Computed values

amorphous InZnO_x (In/Zn = 5/1), O atom (bonded to 4 In; 3.19 Å from the defect) at an O vacancy (charge 0; the missing O was bonded to 3 In; nearest metals In at 1.7 Å, In at 1.8 Å, In at 2.1 Å, In at 3.5 Å and In at 3.8 Å) by HSE06 on r2SCAN geometries (remark: such values missed their lab check; a learned potential made the glass; it may ionize in a larger cell) => ¹⁷O QCC (C_Q) 2.07 MHz
amorphous phase of In-Ga-Zn-O with 1:4:1 cation stoichiometry, O atom (bonded to 3 Ga at 1.81 to 2.08 Å), pristine, quenched model 6 by HSE06 on r2SCAN geometries (remark: such values missed their lab check; a learned potential made the glass) => ¹⁷O QCC (C_Q) 5.34 MHz
amorphous InZnO_x (In/Zn = 1/3), O atom (bonded to 2 In and 2 Zn at 1.93 to 2.24 Å), pristine, quenched model 6 by DFT (r2SCAN) (remark: such values missed their lab check; a learned potential made the glass) => ¹⁷O QCC (C_Q) 1.08 MHz, quadrupolar asymmetry 0.41
amorphous phase of In-Ga-Zn-O with 10:1:1 cation stoichiometry, O atom (bonded to 3 In at 2.03 to 2.16 Å), pristine, quenched model 6 by HSE06 on r2SCAN geometries (remark: such values missed their lab check; a learned potential made the glass) => ¹⁷O QCC (C_Q) 4.41 MHz
amorphous In$_2$O$_3$, O atom (bonded to 3 In; to 4 In without the defect; 3.14 Å from the defect) at an O vacancy holding two H (charge 0; as two H on metals; the missing O was bonded to 3 In; nearest metals In at 2.2 Å, In at 2.3 Å, In at 2.4 Å, In at 3.2 Å and In at 3.2 Å) by LAK on r2SCAN geometries (remark: such values missed their lab check; a learned potential made the glass) => ¹⁷O QCC (C_Q) 2.89 MHz
amorphous phase of In-Ga-Zn-O with 5:1:6 cation stoichiometry, O atom (bonded to 1 In and 3 Zn; 2.59 Å from the defect) at an O vacancy with one H 3.3 Å away (charge -1; as H on metal; the missing O was bonded to 2 In and 2 Zn; the metals nearest to the vacant site are In at 1.6 Å, Zn at 1.8 Å, Zn at 2.0 Å, Zn at 2.3 Å and Zn at 3.6 Å) by DFT (r2SCAN) (remark: such values missed their lab check; a learned potential made the glass; it may ionize in a larger cell; metals trap two of the electrons, and in HSE06 such forms are almost never as stable as charge +1) => ¹⁷O QCC (C_Q) 2.42 MHz, quadrupolar asymmetry 0.40
amorphous InGaO_x (In/Ga = 1/2), O atom (bonded to 3 Ga; 3.67 Å from the defect) at an O vacancy holding one H (charge -1; as H on metal; the missing O was bonded to 1 In and 3 Ga; nearest metals Ga at 1.7 Å, Ga at 1.9 Å, Ga at 2.2 Å, In at 2.5 Å and Ga at 3.4 Å) by LAK on r2SCAN geometries (remark: such values missed their lab check; a learned potential made the glass; it may ionize in a larger cell; metals trap two of the electrons, and in HSE06 such forms are almost never as stable as charge +1; the sign means little, as η is near 1) => ¹⁷O QCC (C_Q) -2.58 MHz
amorphous Ga-Zn oxide (Ga:Zn = 1:5), O atom (bonded to 2 Ga and 1 Zn at 1.84 to 2.08 Å), defect-free, quenched sample 4 by HSE06 on r2SCAN geometries (remark: such values missed their lab check; a learned potential made the glass) => ¹⁷O QCC (C_Q) -3.69 MHz